According to LDA, a Sc5ZrRh4(110) slab (P4/mmm, tetragonal) (d_slab = 9.0 Å) (remark: doubtful) has an average DOS within approximately ±0.2 eV of the Fermi level of 0.788 states/eV per atom. At the PBEsol level, Rb2MgCl2I2 (I4/mmm) shows a V/N of 33.1 Å³/atom. At the r2SCAN level, a Ba3Lu2O6(101) slab (I4/mmm, tetragonal) (d_slab = 8.4 Å) shows a surface energy γ of 0.76 J m⁻². At the HSE06 level, Mg2AlGa3Ge2N8 (Cm) shows a calculated band gap E_g of 1.83 eV.